crystal  space group  case  functional  result
cubic NiSi2  Fm-3m  suspended 1.66 nm diameter [100]-oriented nanowire, 90 atoms per repeat, as Ni30Si60  r²SCAN  share of the bulk's bonds lost in the ideal cut (bonds of up to 2.8 Å) 14 %; share of undercoordinated atoms in the ideal cut 44 %
tetragonal NbAs  I41md  suspended 1.29 nm diameter [110]-oriented nanowire, 36 atoms per repeat, as Nb18As18  r²SCAN  share of the bulk's bonds lost in the ideal cut (bonds of up to 3.16 Å) 18 %; share of undercoordinated atoms in the ideal cut 56 %
tetragonal NbP  I41md  suspended 0.78 nm diameter [110]-oriented nanowire, 14 atoms per repeat, as Nb7P7  r²SCAN  share of the bulk's bonds lost in the ideal cut (bonds of up to 3.06 Å) 29 %; share of undercoordinated atoms in the ideal cut 86 %
cubic Ir  Fm-3m  suspended 0.97 nm diameter [110]-oriented nanowire, 14 atoms per repeat  r²SCAN  share of the bulk's bonds lost in the ideal cut (bonds of up to 3.27 Å) 25 %; share of undercoordinated atoms in the ideal cut 71 %